{"compound": "Mo₃VS₇Se", "space_group": "#156", "system": "biaxially strained by -0.5% in the (0001) plane", "method": "DFT-LDA", "remark": "doubtful", "E_strain [meV per atom]": 0.793, "average in-plane stress (σxx + σyy)/2 (tensile > 0) [GPa]": -1.419}
{"compound": "Ga₈P₇As", "space_group": "#8", "method": "DFT (r2SCAN)", "mean atomic volume [A^3/atom]": 20.5}
{"compound": "CdZnSe2", "space_group": "P63mc", "method": "DFT (PBEsol)", "hole effective mass (harmonic mean over directions) [m0]": 0.186}
{"compound": "FeRu", "space_group": "P4/mmm", "system": "-0.5% uniaxial strain along [100]", "method": "DFT (PBE)", "remark": "doubtful", "density of states within about 0.2 eV of the Fermi energy [states/eV per atom]": 1.425, "average electron speed at the Fermi level [10⁵ m/s]": 4.261, "E_strain [meV per atom]": 0.554, "uniaxial stress (+ tensile, − compressive) [GPa]": -2.742}